DFT results

cubic In₄Sb₃Bi in P4̄3m, +1.5% biaxial strain in the (001) plane
functional: r2SCAN meta-GGA
volume: 36.5 Å³ per atom

orthorhombic RuFeO₃ in Amm2
functional: DFT (PBEsol)
remark: not the ground state
density of states within about 0.2 eV of the Fermi level: 0.749 states/eV per atom
spin polarisation near the Fermi level: 5.57 %
shear modulus (Hill average): 39.93 GPa
Young's modulus (Hill average): 109.3 GPa
largest spin moment on one atom: 2.998 μB
Poisson's ratio (Hill average): 0.368

orthorhombic TaNbTiN₃ in Amm2
functional: DFT (PBEsol)
remark: without LO-TO splitting
highest zone-center phonon frequency: 594 cm⁻¹

hexagonal Mo₄AlC₂As in P6̄m2
functional: rVV10
remark: doubtful: it includes the strain energy of another functional's geometry
formation energy: -0.04 eV per atom

tetragonal Ti₄PtLi in P4/mmm, -1.6% biaxial strain in the (110) plane
functional: r2SCAN meta-GGA
density of states within about 0.2 eV of the Fermi level: 0.530 states/eV per atom
energy relative to the unstrained cell: 3.740 meV/atom
mean in-plane stress, positive in tension: -2.340 GPa

cubic MnFeNiGa in F4̄3m, at 5 GPa
functional: DFT (PBEsol)
remark: without LO-TO splitting
highest zone-center phonon frequency: 274 cm⁻¹

orthorhombic NbMoB₂ in Amm2
functional: HSE06 hybrid DFT
volume: 10.7 Å³ per atom

rhombohedral Ge₅Sn₃ in R3m
functional: r2SCAN meta-GGA
density: 5.457 g/cm³
mean distance to the nearest neighbour: 2.569 Å
lattice constant a: 4.260 Å
lattice constant c: 41.77 Å
mean distance from the Sn site to its 4 nearest neighbours: 2.633 Å

trigonal TiW₂CN₂ in P3m1
functional: HSE06 hybrid DFT
volume: 10.0 Å³ per atom

tetragonal IrRu in I4₁/amd
functional: LAK
volume: 14.3 Å³ per atom

cubic LiTiPtAl in F4̄3m
functional: MACE-MPA-0 (machine-learned potential)
bulk modulus: 149 GPa

tetragonal HfCo₂Au in P4/mmm
functional: rVV10
volume: 14.7 Å³ per atom